DFT results

* Cu₂USi₂ (I4/mmm), (100)-oriented surface, d_slab = 3.9 Å: HSE06 vacuum work function 4.1 eV
* W2V2S5Te3 (P3m1), Mo substituting for W (next to 6 Te), 1 in 6: r2SCAN+rVV10 DOS near EF (about ±0.4 eV) 0.261 states/eV per atom, spin polarization P close to the Fermi level -7.02 %, net spin magnetization integrated over the cell 5.875 Bohr magnetons, maximum spin magnetic moment on a single atom 1.109 Bohr magnetons
* In₂STe₂ (Imm2): r2SCAN+D4 enthalpy of formation -0.5 eV per atom
* In₂Te₃ (C2/m), isolated sheet, thickness of 2 layers: r2SCAN+D3(BJ)-ATM calculated minimum direct band gap 1.080 eV [experiment: bulk In2Te3 (F-43m): smallest direct gap = 1.14 eV (298 K)]
* Sr4SiGeO8 (Cmmm): DD-r2SCANH calculated band gap 6.5 eV
* Pd₁₂Ti₃Y (P4/mmm), neutral vacancy on the Ti sublattice (site 2 of 2), 32-atom host supercell: TM DOS near EF (about ±0.4 eV) 0.595 states/eV per atom
* Ga6Al2P4SbAs3 (Cm): r2SCAN effective mass of electrons 0.12 m₀
* Cd3Zn5Se8 (Pmm2), neutral Cd-on-Zn antisite (site 1 of 5), 32-atom cell, from the pure elements: r2SCAN defect formation enthalpy ΔHf 0.2 eV
* MgCa₂Sr₂ (I4/mmm), (110)-oriented surface, d_slab = 14.7 Å: optB88-vdW (remark: doubtful: it includes the strain energy of another functional's geometry) specific surface energy 0.5 J m-2
* UCuPO (P4/nmm), (100) surface, 3.7 Å film: HSE06 (remark: doubtful) electron affinity 3.5 eV
* pyrochlore V₂Y₂O₇, vanadium-site Fe, 1/8 substitution: r2SCAN DOS near EF (about ±0.4 eV) 0.198 states/eV per atom, spin polarization P close to the Fermi level 92.75 %, net spin magnetization integrated over the cell 11 Bohr magnetons, maximum spin magnetic moment on a single atom 3.954 Bohr magnetons
* PrSF (P4/nmm), (100)-oriented surface, d_slab = 3.9 Å: PBEsol maximum spin magnetic moment on a single atom 1.924 Bohr magnetons
* HfNi2As2 (P-3m1), Pt substituting for Ni, 1 in 12: r2SCAN DOS near EF (about ±0.4 eV) 0.560 states/eV per atom
* NiPd₃ (P6₃/mmc), (0001)-oriented surface, d_slab = 4.4 Å: r2SCAN maximum spin magnetic moment on a single atom 1.253 Bohr magnetons
* Ni2Cu7 (P-31m), (10-10) surface, 3.7 Å film: r2SCAN total magnetic moment per atom 0.1 Bohr magnetons per atom
* A15 Mo₃Si (Pm-3n), Si-site In, 1/8 substitution: r2SCAN lattice parameter along the a axis 4.911 Å, mean distance between the dopant and its 12 nearest neighbours 2.813 Å, relative change in volume per atom 1.640 %